DFT results

- amorphous SiO2 with 4.1 OH per nm², carrying the product of O-H* + Mo(C6H6)2 → O-Mo(C6H6)(C6H6·H)*, reaction Mo(C6H6)(C6H6·H)* + H2 → MoH(C6H6)* + C6H6·H2, A = 1.45 nm², P = 10 Pa: transition-state theory on rev-vdW-DF2//r²SCAN+rVV10 (remark: not checked against measurements; a lower path may exist; one patch of a glass that a learned potential made; the precursor's own reaction is doubtful; the saddle covers only part of the step; the slab has a lower form) lg(k/s⁻¹) for the reaction starting from the adsorbed state, 250 °C 1.9